Task: estimate the r²SCAN result for the (110) surface plane of Gd2Ge2O7 [C2/m, #12] (film thickness 5.5 Å).
Answer: maximum local spin moment 6.750 Bohr magnetons

Task: estimate the SCAN+rVV10 result for Ba6Ni2S3O5 [C2, #5].
Answer: maximum local spin moment 1.370 Bohr magnetons

Task: estimate the PBEsol+U result for LaMnF5 [C2/c, #15] (remark: not the ground state).
Answer: maximum local spin moment 4.698 Bohr magnetons

Task: estimate the r²SCAN+rVV10 result for Ca2Mn2O2SSe [P1, #1].
Answer: maximum local spin moment 3.994 Bohr magnetons